Relaxed structures from a DFT study of these cases:
- (cyclopentadienyl)tris(dimethylamido)hafnium adsorbed on a full inhibitor layer of (dimethylamino)dimethyl(octyl)silane (bound by SiMe2(nOct)(NMe2) → SiC12H28N* + ½ H2; 1.9 per nm²) on bare Ru(0001)
- the reaction HfCp(NMe2)3 → C11H22HfN3* + H* (by C-H scission; HfCp(NMe2)3 = (cyclopentadienyl)tris(dimethylamido)hafnium) at a full inhibitor layer of (dimethylamino)dimethyl(octyl)silane (bound by SiMe2(nOct)(NMe2) → SiC12H28N* + ½ H2; 1.9 per nm²) on bare Ru(0001)
- the reaction HfCp(NMe2)3 → Hf(C5H5)(NMe2)2* + NMe2* (HfCp(NMe2)3 = (cyclopentadienyl)tris(dimethylamido)hafnium) at a full inhibitor layer of (dimethylamino)dimethyl(octyl)silane (bound by SiMe2(nOct)(NMe2) → SiC12H28N* + ½ H2; 1.9 per nm²) on bare Ru(0001)
- the reaction [C12H28NSi]* + HfCp(NMe2)3 → NMe2* + [C12H28NSi]Hf(C5H5)(NMe2)2* (HfCp(NMe2)3 = (cyclopentadienyl)tris(dimethylamido)hafnium) at a full inhibitor layer of (dimethylamino)dimethyl(octyl)silane (bound by SiMe2(nOct)(NMe2) → SiC12H28N* + ½ H2; 1.9 per nm²) on bare Ru(0001)
- (cyclopentadienyl)tris(dimethylamido)hafnium adsorbed on a full inhibitor layer of (dimethylamino)dimethyl(octyl)silane (bound by SiMe2(nOct)(NMe2) → SiC12H28N* + ½ H2; 1.9 per nm²), less one molecule per cell, on bare Ru(0001)
- the reaction HfCp(NMe2)3 → C11H22HfN3* + H* (by C-H scission; HfCp(NMe2)3 = (cyclopentadienyl)tris(dimethylamido)hafnium) at a full inhibitor layer of (dimethylamino)dimethyl(octyl)silane (bound by SiMe2(nOct)(NMe2) → SiC12H28N* + ½ H2; 1.9 per nm²), less one molecule per cell, on bare Ru(0001)
- the reaction HfCp(NMe2)3 → Hf(C5H5)(NMe2)2* + NMe2* (HfCp(NMe2)3 = (cyclopentadienyl)tris(dimethylamido)hafnium) at a full inhibitor layer of (dimethylamino)dimethyl(octyl)silane (bound by SiMe2(nOct)(NMe2) → SiC12H28N* + ½ H2; 1.9 per nm²), less one molecule per cell, on bare Ru(0001)
- the reaction [C11H26NSi]* + HfCp(NMe2)3 → NMe2* + [C11H26NSi]Hf(C5H5)(NMe2)2* (HfCp(NMe2)3 = (cyclopentadienyl)tris(dimethylamido)hafnium) at a full inhibitor layer of (dimethylamino)dimethyl(octyl)silane (bound by SiMe2(nOct)(NMe2) → SiC12H28N* + ½ H2; 1.9 per nm²), less one molecule per cell, on bare Ru(0001)

They can include metastable forms and reference structures, such as a clean host or a free molecule. Learned potentials proposed many of the starting structures, and made any amorphous part.

A slab (C35H79HfN5Ru100Si2), relaxed in r2SCAN+rVV10 with the first 50 atoms held:
222
Lattice="13.485 0 0 -6.7425 11.6784 0 0 0 30" pbc="T T F"
Ru 0 1.557 6
Ru 2.697 1.557 6
Ru 5.394 1.557 6
Ru 8.091 1.557 6
Ru 10.788 1.557 6
Ru -1.349 3.893 6
Ru 1.348 3.893 6
Ru 4.045 3.893 6
Ru 6.742 3.893 6
Ru 9.439 3.893 6
Ru -2.697 6.229 6
Ru 0 6.229 6
Ru 2.697 6.229 6
Ru 5.394 6.229 6
Ru 8.091 6.229 6
Ru -4.046 8.564 6
Ru -1.349 8.564 6
Ru 1.348 8.564 6
Ru 4.045 8.564 6
Ru 6.742 8.564 6
Ru -5.394 10.9 6
Ru -2.697 10.9 6
Ru 0 10.9 6
Ru 2.697 10.9 6
Ru 5.394 10.9 6
Ru 1.348 0.779 8.126
Ru 4.045 0.779 8.126
Ru 6.742 0.779 8.126
Ru 9.439 0.779 8.126
Ru 12.136 0.779 8.126
Ru 0 3.114 8.126
Ru 2.697 3.114 8.126
Ru 5.394 3.114 8.126
Ru 8.091 3.114 8.126
Ru 10.788 3.114 8.126
Ru -1.349 5.45 8.126
Ru 1.348 5.45 8.126
Ru 4.045 5.45 8.126
Ru 6.742 5.45 8.126
Ru 9.439 5.45 8.126
Ru -2.697 7.786 8.126
Ru 0 7.786 8.126
Ru 2.697 7.786 8.126
Ru 5.394 7.786 8.126
Ru 8.091 7.786 8.126
Ru -4.046 10.121 8.126
Ru -1.349 10.121 8.126
Ru 1.348 10.121 8.126
Ru 4.045 10.121 8.126
Ru 6.742 10.121 8.126
Ru 2.688 1.564 10.24
Ru 10.783 1.557 10.223
Ru 1.345 3.897 10.248
Ru 9.424 3.887 10.246
Ru -0.007 6.21 10.235
Ru 2.698 6.228 10.23
Ru 8.088 6.229 10.245
Ru 1.359 8.574 10.24
Ru 4.064 8.561 10.2
Ru 6.752 8.554 10.228
Ru -5.393 10.905 10.248
Ru 5.396 10.908 10.245
Ru 5.371 1.548 10.251
Ru -0.007 1.564 10.261
Ru 8.095 1.554 10.262
Ru -1.34 3.903 10.252
Ru 4.025 3.897 10.253
Ru 6.739 3.887 10.254
Ru -2.703 6.23 10.259
Ru 5.393 6.231 10.254
Ru -4.053 8.557 10.259
Ru -1.357 8.569 10.264
Ru -2.69 10.896 10.273
Ru -0.016 10.887 10.269
Ru 2.706 10.917 10.257
Ru 12.174 0.742 12.301
Ru 1.328 0.769 12.273
Ru 4.067 0.783 12.348
Ru 6.689 0.828 12.298
Ru 2.714 3.115 12.308
Ru 5.389 3.14 12.286
Ru 8.082 3.135 12.302
Ru 10.756 3.133 12.295
Ru -1.403 5.433 12.289
Ru 4.093 5.442 12.305
Ru 6.739 5.44 12.309
Ru 9.438 5.428 12.299
Ru -2.725 7.742 12.3
Ru 2.672 7.743 12.291
Ru 0.034 7.76 12.296
Ru 5.408 7.77 12.278
Ru 8.064 7.763 12.295
Ru -4.081 10.13 12.311
Ru 4.094 10.075 12.296
Ru 6.74 10.112 12.265
Ru 1.377 10.162 12.32
Ru 9.421 0.727 12.444
Ru -0.025 3.095 12.391
Ru -1.365 10.048 12.391
Ru 1.328 5.462 12.509
H 10.788 1.501 13.329
C 1.541 7.058 13.819
H 0.483 7.48 14.1
H 1.413 10.593 14.119
H -4.69 9.94 14.234
H 4.603 10.309 14.195
C 4.932 0.834 14.301
C 2.121 11.523 14.322
H 6.035 0.64 14.393
H -3.141 8.287 14.465
N -0.105 3.109 14.622
H 3.225 9.153 14.575
H 8.164 0.586 14.718
H 3.1 3.07 14.678
Si 1.062 4.537 14.656
H 1.366 1.62 14.779
H 4.779 1.799 14.788
H -1.847 4.307 14.794
H 4.088 5.387 14.764
H 2.023 7.103 14.801
H -1.55 7.569 14.829
N -1.559 9.679 14.804
H 6.575 5.963 14.921
H -0.303 1.049 14.969
H 11.372 2.57 15.014
H 7.106 8.466 15.003
C 3.817 9.994 14.969
C -2.223 8.394 15.069
C -4.331 10.559 15.093
C 0.391 1.865 15.208
C -1.42 3.393 15.216
Si -2.555 11.104 15.249
H -5.036 11.381 15.178
H 7.527 4.561 15.314
H 0.407 9.005 15.267
C 2.679 3.837 15.358
H 8.849 6.622 15.385
N 3.004 11.1 15.353
H 5.429 3.485 15.539
C -0.342 9.705 15.638
C 3.781 4.844 15.679
H 0.097 10.697 15.65
C 7.095 5.467 15.757
H 4.436 9.613 15.782
H 7.522 2.386 15.948
H -4.502 9.89 15.944
H -0.549 6.007 16.002
H 5.785 7.88 15.99
C 6.749 8.395 16.037
H -2.519 8.298 16.126
C 0.407 5.506 16.163
H 0.494 1.949 16.301
H 2.43 3.299 16.283
H -1.334 3.515 16.302
C 4.991 4.148 16.296
C 8.222 6.364 16.25
H 3.407 5.61 16.372
H 6.581 9.409 16.396
H 1.125 6.262 16.487
H 6.073 11.392 16.646
H 7.254 0.797 16.689
H -0.589 9.439 16.672
H 2.972 1.422 16.774
C 6.084 5.074 16.825
C 7.584 1.822 16.891
H 9.417 3.784 16.852
C 7.734 7.645 16.917
H 0.283 4.809 17
H 8.86 5.814 16.95
H 4.626 3.499 17.099
C -2.433 11.432 17.113
H 8.597 8.279 17.15
H 5.271 0.222 17.348
H 5.618 5.965 17.26
H 2.438 8.758 17.299
N 8.929 1.831 17.448
Hf 2.995 11.669 17.38
C 3.169 0.681 17.558
H 6.858 2.256 17.594
C 5.507 11.502 17.558
H 2.24 0.107 17.659
H 6.617 4.587 17.651
H -2.464 10.498 17.688
H 12.189 2.027 17.828
C 9.348 3.175 17.763
H 7.27 7.417 17.885
H 0.849 8.462 18.004
C 1.784 9.025 18.138
H 5.034 9.394 18.129
C 11.916 1.045 18.181
H 10.322 3.18 18.249
N 1.55 10.453 18.183
H 1.848 2.807 18.32
C 4.955 10.453 18.335
H 8.629 3.67 18.432
H 4.334 2.055 18.711
H 3.033 4.882 18.681
C 3.43 1.45 18.849
H 4.201 7.135 18.974
H 2.254 8.649 19.063
H -0.322 10.311 19.147
C 2.248 2.342 19.231
H 7.229 0.201 19.295
C 11.16 0.755 19.343
C 0.657 10.801 19.264
H 4.452 4.151 19.401
C 4.288 11.031 19.441
H 1.441 1.713 19.622
C 3.46 4.552 19.638
H 3.653 0.753 19.666
H 5.565 6.406 19.817
H 10.735 1.48 20.022
C 4.559 6.81 19.956
C 2.573 3.456 20.225
H 1.054 10.493 20.247
H 3.751 10.492 20.207
C 3.625 5.762 20.549
H 1.637 3.912 20.566
H 4.639 7.694 20.593
H 2.641 6.207 20.738
H 3.05 3.034 21.118
H 4.006 5.437 21.523

A slab (C35H79HfN5Ru100Si2), relaxed in r2SCAN+rVV10 with the first 50 atoms held:
222
Lattice="13.485 0 0 -6.7425 11.6784 0 0 0 30" pbc="T T F"
Ru 0 1.557 6
Ru 2.697 1.557 6
Ru 5.394 1.557 6
Ru 8.091 1.557 6
Ru 10.788 1.557 6
Ru -1.349 3.893 6
Ru 1.348 3.893 6
Ru 4.045 3.893 6
Ru 6.742 3.893 6
Ru 9.439 3.893 6
Ru -2.697 6.229 6
Ru 0 6.229 6
Ru 2.697 6.229 6
Ru 5.394 6.229 6
Ru 8.091 6.229 6
Ru -4.046 8.564 6
Ru -1.349 8.564 6
Ru 1.348 8.564 6
Ru 4.045 8.564 6
Ru 6.742 8.564 6
Ru -5.394 10.9 6
Ru -2.697 10.9 6
Ru 0 10.9 6
Ru 2.697 10.9 6
Ru 5.394 10.9 6
Ru 1.348 0.779 8.126
Ru 4.045 0.779 8.126
Ru 6.742 0.779 8.126
Ru 9.439 0.779 8.126
Ru 12.136 0.779 8.126
Ru 0 3.114 8.126
Ru 2.697 3.114 8.126
Ru 5.394 3.114 8.126
Ru 8.091 3.114 8.126
Ru 10.788 3.114 8.126
Ru -1.349 5.45 8.126
Ru 1.348 5.45 8.126
Ru 4.045 5.45 8.126
Ru 6.742 5.45 8.126
Ru 9.439 5.45 8.126
Ru -2.697 7.786 8.126
Ru 0 7.786 8.126
Ru 2.697 7.786 8.126
Ru 5.394 7.786 8.126
Ru 8.091 7.786 8.126
Ru -4.046 10.121 8.126
Ru -1.349 10.121 8.126
Ru 1.348 10.121 8.126
Ru 4.045 10.121 8.126
Ru 6.742 10.121 8.126
Ru 5.373 1.547 10.245
Ru 2.689 1.563 10.24
Ru 10.784 1.557 10.224
Ru -1.337 3.908 10.245
Ru 1.347 3.898 10.24
Ru -0.007 6.21 10.238
Ru 2.697 6.23 10.231
Ru 8.086 6.226 10.241
Ru 1.36 8.575 10.246
Ru 4.063 8.561 10.205
Ru 6.748 8.556 10.233
Ru -5.392 10.901 10.249
Ru 5.396 10.91 10.244
Ru -0.01 1.56 10.25
Ru 8.095 1.556 10.267
Ru 4.027 3.898 10.253
Ru 6.736 3.889 10.251
Ru 9.427 3.886 10.26
Ru -2.702 6.233 10.26
Ru 5.394 6.232 10.253
Ru -4.052 8.561 10.258
Ru -1.356 8.573 10.266
Ru -2.693 10.896 10.262
Ru -0.011 10.89 10.276
Ru 2.707 10.914 10.254
Ru 12.139 0.742 12.272
Ru 1.333 0.764 12.271
Ru 4.058 0.786 12.346
Ru 6.674 0.817 12.305
Ru 2.716 3.128 12.298
Ru 5.381 3.139 12.294
Ru 10.771 3.126 12.292
Ru 8.076 3.155 12.325
Ru -1.405 5.443 12.292
Ru 4.092 5.443 12.303
Ru 6.735 5.436 12.302
Ru 9.434 5.45 12.306
Ru 2.67 7.735 12.305
Ru -2.724 7.751 12.301
Ru 0.027 7.761 12.3
Ru 5.405 7.767 12.286
Ru 8.071 7.776 12.296
Ru -4.083 10.118 12.29
Ru 4.098 10.087 12.299
Ru 6.755 10.102 12.275
Ru 1.384 10.166 12.327
Ru 9.46 0.717 12.438
Ru -0.017 3.072 12.362
Ru -1.369 10.069 12.398
Ru 1.327 5.454 12.512
H 9.424 2.337 13.364
C 1.515 7.049 13.821
H 0.445 7.472 14.086
H 1.501 10.586 14.145
C 5.027 0.974 14.244
H 4.623 10.234 14.213
H 6.123 0.704 14.33
C 2.192 11.52 14.338
H -4.842 10.765 14.413
H -3.22 8.51 14.504
H 1.554 1.626 14.647
N -0.073 2.957 14.554
Si 0.953 4.492 14.641
H 8.233 0.582 14.729
H 4.95 1.967 14.709
H -1.974 3.885 14.663
H 3.247 9.135 14.693
H -0.047 0.872 14.815
H 3.14 3.289 14.8
H 1.961 7.089 14.82
H -1.648 7.713 14.772
N -1.564 9.82 14.805
H 11.504 2.122 14.882
H 6.013 6.807 15.024
C 3.866 9.979 15.032
C 0.556 1.75 15.081
C -1.43 3.044 15.104
H 3.663 5.766 15.113
H 8.448 6.857 15.137
C -2.277 8.557 15.07
H 0.384 9.054 15.183
Si -2.469 11.303 15.298
C -4.285 10.847 15.36
N 3.083 11.122 15.379
C 2.569 3.934 15.49
H 7.872 2.858 15.617
C -0.325 9.764 15.61
H 5.514 4.448 15.655
H -0.971 5.762 15.694
H 0.154 10.737 15.673
H 6.585 8.287 15.752
H 4.505 9.628 15.844
C 3.476 5.075 15.95
C 6.491 7.206 15.93
H -4.395 9.889 15.874
C 0.03 5.45 16.001
H 7.82 5.51 16.042
C 7.888 6.604 16.048
H -4.802 11.589 15.972
H -2.517 8.441 16.136
H 0.659 1.794 16.176
H -1.407 3.187 16.187
H 0.574 6.344 16.312
H 7.402 1.359 16.449
H 2.33 3.307 16.361
C 4.822 4.588 16.497
C 7.854 2.347 16.594
H 9.792 4.177 16.622
H -0.567 9.449 16.63
H 6.125 11.295 16.636
H 2.954 5.655 16.723
H 4.687 3.596 16.947
H -0.076 4.811 16.886
H 4.6 7.397 16.928
C 4.575 0.079 17.108
C 5.59 6.972 17.14
H 3.996 1.011 17.206
N 9.185 2.235 17.183
Hf 9.822 0.315 17.295
H 5.614 0.37 17.29
H 7.178 2.907 17.257
H -3.803 6.694 17.275
C 8.655 7.069 17.279
H 8.697 8.162 17.326
C 9.686 3.548 17.517
H 1.972 9.162 17.503
C 5.553 11.521 17.524
C 5.431 5.51 17.554
H -0.976 2.047 17.724
H -3.384 10.072 17.796
H 6.405 5.112 17.86
H 10.659 3.488 18.007
H 5.981 7.529 18
C 12.098 1.121 18.09
H 8.995 4.073 18.194
H 8.187 6.726 18.205
H 4.813 9.515 18.164
C -2.624 10.759 18.185
N 1.492 11.079 18.231
H 2.053 0.858 18.308
C 4.867 10.581 18.332
H 1.48 3.007 18.443
H 4.799 5.477 18.449
C 1.514 9.637 18.378
H 0.5 9.226 18.481
H -1.775 10.128 18.465
H 1.288 5.466 18.818
H -5.271 11.045 19.007
C 2.104 0.238 19.212
C 11.289 0.976 19.243
H 7.529 1.109 19.227
H 2.075 9.312 19.272
C 7.561 0.025 19.353
H 2.857 4.89 19.38
H -0.214 11.343 19.449
C 4.252 11.282 19.396
C -3.208 11.429 19.43
C 1.306 3.382 19.458
H 0.221 3.336 19.618
C 1.78 4.826 19.552
H 4.182 0.585 19.729
H 10.949 1.775 19.885
H 3.644 10.846 20.174
H 3.077 2.535 20.337
H -3.21 10.722 20.268
H 1.319 11.49 20.314
H 0.44 0.994 20.357
C 1.534 1.015 20.4
C 1.991 2.472 20.474
H 1.581 5.238 20.545
H 1.815 0.495 21.322
H 1.791 2.865 21.477

A slab (C24H56N2Ru100Si2), relaxed in r2SCAN+rVV10 with the first 50 atoms held:
184
Lattice="13.485 0 0 -6.7425 11.6784 0 0 0 27.5" pbc="T T F"
Ru 0 1.557 6
Ru 2.697 1.557 6
Ru 5.394 1.557 6
Ru 8.091 1.557 6
Ru 10.788 1.557 6
Ru -1.349 3.893 6
Ru 1.348 3.893 6
Ru 4.045 3.893 6
Ru 6.742 3.893 6
Ru 9.439 3.893 6
Ru -2.697 6.229 6
Ru 0 6.229 6
Ru 2.697 6.229 6
Ru 5.394 6.229 6
Ru 8.091 6.229 6
Ru -4.046 8.564 6
Ru -1.349 8.564 6
Ru 1.348 8.564 6
Ru 4.045 8.564 6
Ru 6.742 8.564 6
Ru -5.394 10.9 6
Ru -2.697 10.9 6
Ru 0 10.9 6
Ru 2.697 10.9 6
Ru 5.394 10.9 6
Ru 1.348 0.779 8.126
Ru 4.045 0.779 8.126
Ru 6.742 0.779 8.126
Ru 9.439 0.779 8.126
Ru 12.136 0.779 8.126
Ru 0 3.114 8.126
Ru 2.697 3.114 8.126
Ru 5.394 3.114 8.126
Ru 8.091 3.114 8.126
Ru 10.788 3.114 8.126
Ru -1.349 5.45 8.126
Ru 1.348 5.45 8.126
Ru 4.045 5.45 8.126
Ru 6.742 5.45 8.126
Ru 9.439 5.45 8.126
Ru -2.697 7.786 8.126
Ru 0 7.786 8.126
Ru 2.697 7.786 8.126
Ru 5.394 7.786 8.126
Ru 8.091 7.786 8.126
Ru -4.046 10.121 8.126
Ru -1.349 10.121 8.126
Ru 1.348 10.121 8.126
Ru 4.045 10.121 8.126
Ru 6.742 10.121 8.126
Ru 10.787 1.548 10.243
Ru 5.382 1.553 10.22
Ru 8.095 1.562 10.245
Ru -1.339 3.902 10.247
Ru 1.343 3.892 10.24
Ru 9.427 3.893 10.249
Ru -0.002 6.209 10.24
Ru 2.701 6.224 10.239
Ru 1.362 8.564 10.237
Ru 4.063 8.567 10.207
Ru 6.744 8.56 10.244
Ru 5.393 10.9 10.249
Ru -0.01 1.56 10.251
Ru 2.696 1.557 10.256
Ru 4.031 3.899 10.262
Ru 6.735 3.889 10.264
Ru -2.699 6.233 10.259
Ru 5.392 6.234 10.26
Ru 8.088 6.227 10.254
Ru -4.051 8.564 10.259
Ru -1.359 8.575 10.267
Ru -5.393 10.901 10.254
Ru -2.692 10.896 10.262
Ru -0.007 10.893 10.263
Ru 2.7 10.893 10.25
Ru 12.109 0.73 12.28
Ru 1.355 0.753 12.286
Ru 4.056 0.78 12.349
Ru 6.75 0.8 12.3
Ru 9.445 0.769 12.293
Ru 2.692 3.126 12.306
Ru 5.355 3.106 12.321
Ru 8.126 3.115 12.291
Ru 10.753 3.113 12.281
Ru 4.075 5.436 12.307
Ru -1.399 5.453 12.293
Ru 6.741 5.453 12.332
Ru 9.46 5.455 12.294
Ru -2.721 7.768 12.3
Ru 0.019 7.76 12.302
Ru 2.667 7.765 12.331
Ru 5.372 7.805 12.294
Ru 8.096 7.802 12.299
Ru -4.072 10.117 12.299
Ru 4.044 10.107 12.3
Ru 6.744 10.101 12.299
Ru 1.387 10.153 12.294
Ru -0.043 3.064 12.385
Ru -1.348 10.108 12.404
Ru 1.328 5.448 12.516
C 1.497 7.045 13.824
C 5.301 1.331 14.025
H 0.423 7.433 14.101
H 6.439 1.128 14.156
H 7.389 5.989 14.351
H 5.213 2.358 14.453
N -0.222 2.928 14.568
Si 0.859 4.431 14.63
H 1.312 1.493 14.683
H 11.274 2.24 14.721
H 6.219 4.686 14.706
H -2.038 4.011 14.754
H 1.974 7.101 14.807
H 0.747 9.321 14.759
N -1.194 10.187 14.75
H -0.328 0.84 14.863
H 2.964 3.085 14.935
H -4.374 11.007 14.927
H 0.736 11.08 14.899
H 3.785 5.404 14.975
H -1.384 8.095 14.973
H -2.915 8.969 15.008
C 0.326 1.686 15.113
C -1.59 3.072 15.085
H 8.423 3.851 15.101
C 6.93 5.384 15.174
C 0.218 10.168 15.203
Si 4.768 0.054 15.297
C -1.873 9.004 15.33
H 9.653 5.99 15.414
H 5.438 6.889 15.441
C 2.424 3.834 15.54
H -1.004 5.856 15.594
C -3.751 11.398 15.736
C 8.057 4.591 15.828
C 3.385 4.963 15.904
C -0.052 5.453 15.949
H 2.555 0.656 16.086
C 6.164 6.354 16.065
H 0.42 1.74 16.208
H -1.595 3.045 16.183
H 5.117 3.745 16.289
C 9.22 5.467 16.276
H 0.554 6.295 16.289
H 0.275 10.076 16.296
H 2.845 5.772 16.413
H -1.826 9.017 16.428
H 2.106 3.314 16.455
H 6.84 7.122 16.454
H -3.788 10.698 16.577
H 7.663 4.015 16.675
H 10.011 4.876 16.742
H 6.538 1.017 16.761
C 4.534 4.519 16.802
H -0.257 4.824 16.822
C 5.508 0.678 16.917
H 8.903 6.223 16.998
H 4.935 1.604 17.071
C 5.452 5.663 17.23
H 4.119 4.034 17.694
H 4.866 6.41 17.776
H 6.194 5.281 17.94
H -1.993 10.633 18.043
C -1.329 11.493 18.191
H 3.137 1.381 18.448
H -0.344 11.071 18.41
H 1.993 3.347 18.607
H 1.336 5.733 18.887
H 3.079 5.568 19.11
H -3.848 11.551 19.296
C 4.905 0.584 19.412
C 3.4 0.842 19.366
H 5.453 1.53 19.498
C 2.106 5.292 19.523
C 1.96 3.779 19.613
H 0.973 3.528 20.018
H 4.022 3.383 20.107
H 5.125 0.013 20.321
C 3.025 3.127 20.489
H 2.028 5.75 20.512
C 2.875 1.608 20.585
H 1.815 1.378 20.735
H 3.394 1.238 21.475
H 2.966 3.566 21.491

A slab (C35H79HfN5Ru100Si2), relaxed in r2SCAN+rVV10 with the first 50 atoms held:
222
Lattice="13.485 0 0 -6.7425 11.6784 0 0 0 30" pbc="T T F"
Ru 0 1.557 6
Ru 2.697 1.557 6
Ru 5.394 1.557 6
Ru 8.091 1.557 6
Ru 10.788 1.557 6
Ru -1.349 3.893 6
Ru 1.348 3.893 6
Ru 4.045 3.893 6
Ru 6.742 3.893 6
Ru 9.439 3.893 6
Ru -2.697 6.229 6
Ru 0 6.229 6
Ru 2.697 6.229 6
Ru 5.394 6.229 6
Ru 8.091 6.229 6
Ru -4.046 8.564 6
Ru -1.349 8.564 6
Ru 1.348 8.564 6
Ru 4.045 8.564 6
Ru 6.742 8.564 6
Ru -5.394 10.9 6
Ru -2.697 10.9 6
Ru 0 10.9 6
Ru 2.697 10.9 6
Ru 5.394 10.9 6
Ru 1.348 0.779 8.126
Ru 4.045 0.779 8.126
Ru 6.742 0.779 8.126
Ru 9.439 0.779 8.126
Ru 12.136 0.779 8.126
Ru 0 3.114 8.126
Ru 2.697 3.114 8.126
Ru 5.394 3.114 8.126
Ru 8.091 3.114 8.126
Ru 10.788 3.114 8.126
Ru -1.349 5.45 8.126
Ru 1.348 5.45 8.126
Ru 4.045 5.45 8.126
Ru 6.742 5.45 8.126
Ru 9.439 5.45 8.126
Ru -2.697 7.786 8.126
Ru 0 7.786 8.126
Ru 2.697 7.786 8.126
Ru 5.394 7.786 8.126
Ru 8.091 7.786 8.126
Ru -4.046 10.121 8.126
Ru -1.349 10.121 8.126
Ru 1.348 10.121 8.126
Ru 4.045 10.121 8.126
Ru 6.742 10.121 8.126
Ru 2.698 1.548 10.234
Ru 5.384 1.545 10.241
Ru 8.082 1.558 10.242
Ru 10.797 1.566 10.243
Ru 6.737 3.889 10.248
Ru 9.438 3.885 10.231
Ru 2.702 6.221 10.197
Ru 5.39 6.23 10.245
Ru 8.089 6.228 10.238
Ru -4.042 8.568 10.25
Ru 1.342 8.557 10.249
Ru 6.747 8.566 10.24
Ru 2.703 10.891 10.245
Ru -0.003 1.563 10.259
Ru -1.344 3.888 10.288
Ru 1.345 3.914 10.288
Ru 4.032 3.899 10.253
Ru -2.693 6.229 10.262
Ru 0.012 6.218 10.276
Ru -1.347 8.571 10.25
Ru 4.05 8.568 10.255
Ru -5.392 10.903 10.257
Ru -2.693 10.896 10.26
Ru -0.005 10.899 10.257
Ru 5.395 10.901 10.261
Ru 9.455 0.717 12.267
Ru 12.151 0.737 12.297
Ru 1.346 0.76 12.277
Ru 6.747 0.797 12.278
Ru 2.722 3.097 12.283
Ru 5.405 3.135 12.288
Ru 8.124 3.09 12.336
Ru 10.706 3.113 12.344
Ru 6.716 5.469 12.298
Ru 9.417 5.506 12.263
Ru -2.713 7.775 12.279
Ru -0.013 7.802 12.291
Ru 2.715 7.812 12.334
Ru 5.454 7.803 12.299
Ru 8.083 7.775 12.3
Ru -4.068 10.111 12.309
Ru 1.371 10.115 12.282
Ru 4.06 10.126 12.303
Ru 6.727 10.115 12.301
Ru 4.07 0.803 12.351
Ru 0.031 3.068 12.39
Ru 4.136 5.426 12.371
Ru -1.358 5.48 12.351
Ru -1.318 10.103 12.386
Ru 1.336 5.46 12.533
C 2.844 6.219 13.721
H 2.798 7.443 14.027
N 9.289 3.025 14.142
C 4.58 1.121 14.423
H 9.256 5.141 14.412
H -2.21 5.688 14.383
H 9.395 0.922 14.478
H -4.307 9.703 14.468
H 5.639 1.406 14.582
N 0.189 3.035 14.606
Si 0.303 4.875 14.578
H 1.505 1.389 14.732
H 2.294 2.984 14.686
H 3.079 5.913 14.744
H 0.888 9.796 14.671
N -1.206 10.065 14.699
H 3.996 1.941 14.849
H -0.657 8.047 14.79
H -2.405 8.324 14.799
H 11.619 2.76 14.9
C 9.027 4.187 14.921
H 0.369 11.474 14.91
H 12.585 1.29 15.027
C 9.177 1.861 15.016
H 5.462 3.814 15.037
C 1.429 2.43 15.078
H 7.89 4.241 15.068
C -1.437 5.432 15.132
C -1.448 8.701 15.175
C 0.142 10.439 15.165
C -0.924 2.362 15.268
C -4.107 10.403 15.304
H -4.925 11.124 15.3
Si -2.433 11.229 15.328
H 8.16 1.776 15.435
H 4.875 10.781 15.407
H 7.67 6.6 15.495
H 6.265 9.744 15.455
H 9.15 7.501 15.592
H -1.311 6.324 15.745
H 1.489 7.358 15.7
H 4.463 8.258 15.693
H -1.848 4.645 15.767
H 5.372 6.327 15.836
H 9.888 1.919 15.856
H 9.608 4.183 15.877
C 5.524 4.129 16.074
H 2.529 9.471 16.06
C 5.447 10.126 16.077
H 1.48 2.445 16.177
H 2.23 4.852 16.208
C 1.215 5.267 16.224
C 8.282 7.207 16.194
H -4.204 9.8 16.213
H -1.433 8.651 16.277
H 0.238 10.295 16.251
H -0.86 2.476 16.364
H 7.678 8.096 16.424
C 5.468 5.478 16.5
C 4.555 8.968 16.523
C 1.286 6.756 16.594
H 13.397 0.06 16.906
H 0.688 4.719 17.022
H 0.311 7.094 16.964
C 3.153 9.412 16.957
Hf 7.744 4.725 17.091
H 3.452 1.608 17.167
H 5.749 2.238 17.214
C 5.665 3.314 17.219
C 6.02 10.918 17.247
C -2.141 11.458 17.197
H 3.3 6.661 17.305
H 5.051 8.436 17.348
H 5.588 0.216 17.4
N 8.67 6.465 17.388
H 3.202 10.434 17.353
H 2.524 0.2 17.62
C 2.341 7.052 17.655
H -2.152 10.492 17.719
C 3.499 0.684 17.758
C 5.587 5.502 17.91
H -3.138 7.622 17.899
H 6.63 10.273 17.889
H 5.232 11.349 17.873
H 10.688 2.798 18.038
H 10.427 4.549 17.964
C 2.498 8.528 18.022
N 8.673 3.4 18.304
C -4.078 7.256 18.337
H 1.514 8.941 18.28
C 5.717 4.158 18.356
C 10.108 3.63 18.463
H 5.572 6.383 18.536
H 8.836 1.323 18.604
H 2.099 6.478 18.56
H -4.652 8.136 18.661
H 7.231 1.993 18.92
H 3.104 8.598 18.934
C 8.297 2.191 19.009
H 2.548 2.911 19.004
C 3.64 1.076 19.224
H -3.835 6.66 19.218
H 4.618 1.546 19.377
H 5.828 3.844 19.382
H 1.562 1.534 19.46
H 10.376 3.716 19.525
C 2.524 2.024 19.653
H 3.629 0.177 19.854
H 8.55 2.26 20.076
H 3.809 4.191 20.727
C 2.58 2.473 21.11
H 4.708 2.792 21.294
H 1.664 3.027 21.348
C 3.778 3.356 21.439
H 2.584 1.594 21.767
H 5.032 5.621 22.476
C 3.755 3.911 22.857
H 2.84 4.497 22.997
H 5.895 4.2 23.064
C 4.971 4.775 23.166
H 3.7 3.081 23.57
H 4.938 5.175 24.18
